Computed values

We ran DFT (r2SCAN) on FeTa (R-3m, rhombohedral) and found that its average volume per atom is 14.6 Å³/atom.

We ran DFT (r2SCAN) on NpAgSb2 (P4/nmm) and found that its electric field gradient (EFG) Vzz at silver nuclei is -0.80 ×10²¹ V/m² and its asymmetry parameter η of the Ag EFG tensor is 0.62.

We ran DFT (r2SCAN) on AgCrGeS3 (Cmcm) and found that its effective hole mass parallel to b is 1.1 m_e, its c-axis hole effective mass is 1.5 m_e and its mh* (∥ a) is 2.8 m_e.

When SnCaI4 (C2/m, monoclinic) is calculated with r2SCAN+rVV10, the per-atom electron population of the occupied Sn(5s) states is 2.0, the occupied Sn 5s band centre relative to the VBM is -5.44 eV, the per-atom electron population of the occupied Sn(5p) states is 1.7, the per-atom electron population of the occupied I(5p) states is 5.4 and the occupied I 5p band centre relative to the VBM is -2.16 eV.

When Y4GeSbTe2 (P2/m) is calculated with r2SCAN+rVV10, the per-atom electron population of the occupied Y(4d) states is 2.0, the per-atom electron population of the occupied Ge(4s) states is 1.4, the occupied Ge 4s band center relative to the Fermi level is -8.39 eV, the per-atom electron population of the occupied Ge(4p) states is 3.3, the occupied Ge 4p band center relative to the Fermi level is -1.95 eV and the per-atom electron population of the occupied Sb(5s) states is 1.5.

When Np(OH)2Cl (P21/m) is calculated with DFT (r2SCAN), the magnetic moment per atom is 0.00 μB/atom.

We ran r2SCAN+rVV10 on Bi8Au2Rh (C2/m, monoclinic) and found that its CIELAB lightness L* is 83, its CIE 1976 a* coordinate is 0.00, its CIE b* is -1 and its metric chroma C*ab is 1.

When RuZr4N2 (Cmcm, orthorhombic) is calculated with DFT (r2SCAN), the average volume per atom is 15.5 Å³/atom.

We ran DFT (r2SCAN) on K4As2O7 (C2/c, monoclinic) and found that its NN As–O separation is 1.66 Å and its NN K–O separation is 2.60 Å.

When Nb2RhS6 (C2/m) is calculated with r2SCAN+rVV10, the mean Bader basin volume V_Bader of Rh is 16.8 Å³, the mean Bader basin volume V_Bader of Nb is 11.6 Å³ and the mean Bader basin volume V_Bader of S is 22.1 Å³.

We ran r2SCAN+rVV10 on C25H27N3O4 (P1, triclinic) and found that its NN H–N separation is 1.01 Å, its NN C–H separation is 1.08 Å, its NN C–O separation is 1.23 Å, its NN O–N separation is 1.23 Å, its NN C–N separation is 1.33 Å and its distance between nearest carbon atoms is 1.38 Å.

We ran DFT (r2SCAN) on Sc3Li4SbS8 (R-3m, rhombohedral) and found that its average volume per atom is 18.6 Å³/atom.

We ran r2SCAN+rVV10 on TeSe2 (R-3m, rhombohedral) and found that its average volume per atom is 28.0 Å³/atom.

We ran DFT (r2SCAN) on BaCuGe (Pnma) and found that its ρλ figure of merit along the worst transport axis is 160 ×10⁻¹⁶ Ω m².

When GaV9GeSi (Pmm2, orthorhombic) is calculated with DFT (r2SCAN), the magnetisation μ0M is 0.22 T and the spin polarization P at the Fermi energy is -32 %.

We ran DFT (r2SCAN) on AlIn2F5 (P4/mmm, tetragonal) and found that its mean Bader basin volume V_Bader of In is 28.3 Å³, its mean Bader basin volume V_Bader of Al is 3.0 Å³ and its mean Bader basin volume V_Bader of F is 14.6 Å³.